With optB86b-vdW, we obtain for orthorhombic NiSi$_2$P$_3$ in Imm2 a density of states within about 0.2 eV of the Fermi level of 0.236 states/eV per atom.
With PBEsol, we obtain for the trigonal Cr$_2$NCl (11$\bar{2}$0) surface in P3m1 (9.4 Å film) (remark: doubtful) a density of states within about 0.2 eV of the Fermi level of 0.742 states/eV per atom.
With BLYP, we obtain for tetragonal Fe$_2$CoPd in P4/mmm a density of states within about 0.2 eV of the Fermi level of 0.718 states/eV per atom, a mean Fermi velocity of 3.384 10⁵ m/s, a spin polarisation near the Fermi level of -61.27 % and a largest spin moment on one atom of 2.899 μB.
With optB88-vdW, we obtain for the tetragonal Ti$_3$NbN$_4$ (100) surface in I4/mmm (6.4 Å film) a density of states within about 0.2 eV of the Fermi level of 0.450 states/eV per atom.
With AM05, we obtain for orthorhombic HfTiSi$_2$ in Pmn2$_1$ a density of states within about 0.2 eV of the Fermi level of 0.268 states/eV per atom.
With PBEsol, we obtain for the tetragonal HfNi$_2$Si$_2$ (100) surface in I4/mmm (5.6 Å film) a density of states within about 0.2 eV of the Fermi level of 0.752 states/eV per atom.
With r²SCAN, we obtain for the orthorhombic FeNiB$_2$ (100) surface in Pmn2$_1$ (6.1 Å film) (remark: doubtful) a density of states within about 0.2 eV of the Fermi level of 0.394 states/eV per atom.
Calculations on Hf2ZrCN2 in I4mm with PBEsol yield a density of states within about 0.2 eV of the Fermi level of 0.240 states/eV per atom.
Calculations on the monoclinic CdIn$_2$ (001) surface in C2/m (22.8 Å film) with PBE+D3 yield a density of states within about 0.2 eV of the Fermi level of 0.438 states/eV per atom.
With PBEsol, we obtain for the orthorhombic NbWMo (010) surface in Fmm2 (9.0 Å film) a density of states within about 0.2 eV of the Fermi level of 0.758 states/eV per atom.
Calculations on a (111) film of Zr$_3$Cd (about 8 Å thick) with PBE yield a density of states within about 0.2 eV of the Fermi level of 1.487 states/eV per atom.
With PBE, we obtain for the rhombohedral HfNbCN (11$\bar{2}$0) surface in R3m (6.4 Å film) (remark: doubtful) a density of states within about 0.2 eV of the Fermi level of 0.468 states/eV per atom.
Calculations on the orthorhombic ZrNbZn$_2$ (010) surface in Amm2 (7.9 Å film) with PBE yield a density of states within about 0.2 eV of the Fermi level of 1.171 states/eV per atom.
With PBEsol, we obtain for the (110) surface of NiCuAl in I4mm (12.3 Å film) a density of states within about 0.2 eV of the Fermi level of 0.449 states/eV per atom.
Calculations on the tetragonal Ti$_4$O$_5$ (100) surface in I4/m (6.6 Å film) with r²SCAN+D3(BJ)-ATM yield a density of states within about 0.2 eV of the Fermi level of 0.332 states/eV per atom.
Calculations on a (0001) film of Cu (about 13 Å thick) with SCAN yield a density of states within about 0.2 eV of the Fermi level of 0.337 states/eV per atom.
Calculations on orthorhombic Zr$_3$CN$_2$ in Immm with PW91 yield a density of states within about 0.2 eV of the Fermi level of 0.295 states/eV per atom.
With PW91, we obtain for the hexagonal TiAs (11$\bar{2}$0) surface in P6$_3$/mmc (3.7 Å film) a density of states within about 0.2 eV of the Fermi level of 0.688 states/eV per atom.
Calculations on orthorhombic HfWO$_4$ in Cmmm with PBEsol yield a density of states within about 0.2 eV of the Fermi level of 0.712 states/eV per atom, a shear modulus (Hill average) of 80.34 GPa, a Young's modulus (Hill average) of 218.0 GPa, a Poisson's ratio (Hill average) of 0.357, a longitudinal speed of sound in a polycrystal of 6.014 km/s and a transverse speed of sound in a polycrystal of 2.838 km/s.
With PBE+D3(BJ), we obtain for a sheet of ZrSnTe4 in P2/m (1 layer) (remark: doubtful) a density of states within about 0.2 eV of the Fermi level of 0.328 states/eV per atom.
Calculations on L10 NiFe with BLYP yield a density of states within about 0.2 eV of the Fermi level of 0.642 states/eV per atom, a mean Fermi velocity of 4.500 10⁵ m/s, a spin polarisation near the Fermi level of -29.99 % and a largest spin moment on one atom of 2.497 μB. As measured, Fe0.5Ni0.5 (alloy, Fm-3m) has an ordered moment of 2.54 μB (single crystal, for Fe, 300 K, disordered, neutron scattering).
Calculations on a (001) film of PtCu$_2$Al$_2$ (about 13 Å thick ({110} on the underlying tetragonal axes)) with PBE+rVV10L yield a density of states within about 0.2 eV of the Fermi level of 0.295 states/eV per atom.
With r²SCAN, we obtain for the tetragonal TiZrCN (110) surface in P4/mmm (4.5 Å film) a density of states within about 0.2 eV of the Fermi level of 0.355 states/eV per atom.
With revPBE, we obtain for the MnP-type NiSi (001) surface (8.3 Å film) a density of states within about 0.2 eV of the Fermi level of 0.475 states/eV per atom.
With PBE, we obtain for the hexagonal ZrGe (10$\bar{1}$0) surface in P6$_3$/mmc (9.9 Å film) (remark: doubtful) a density of states within about 0.2 eV of the Fermi level of 0.293 states/eV per atom.
With PBEsol, we obtain for the (110) surface of TiCo2Al in P4/mmm (8.3 Å film) a density of states within about 0.2 eV of the Fermi level of 0.458 states/eV per atom.
Calculations on the Ir (001) surface (9.6 Å film) with PBE yield a density of states within about 0.2 eV of the Fermi level of 1.001 states/eV per atom.
With PBEsol, we obtain for the (11-20) surface of TaNbC2 in R-3m (4.7 Å film) a density of states within about 0.2 eV of the Fermi level of 0.593 states/eV per atom.
Calculations on the (111) surface of L12 AuAg3 in Pm-3m (4.7 Å film) with PBEsol (remark: doubtful) yield a density of states within about 0.2 eV of the Fermi level of 0.259 states/eV per atom.
Calculations on a sheet of trigonal HfSeTe in P3m1 (2 layers) with MS2 yield a density of states within about 0.2 eV of the Fermi level of 0.163 states/eV per atom.
With LDA, we obtain for a (110) film of MnNi$_2$Si (about 8 Å thick) a density of states within about 0.2 eV of the Fermi level of 0.614 states/eV per atom, a spin polarisation near the Fermi level of -8.18 % and a largest spin moment on one atom of 3.550 μB.
Calculations on the B2 FeRh (110) surface in Pm$\bar{3}$m (10.5 Å film) with RPBE yield a density of states within about 0.2 eV of the Fermi level of 0.793 states/eV per atom, a spin polarisation near the Fermi level of -65.71 % and a largest spin moment on one atom of 3.270 μB.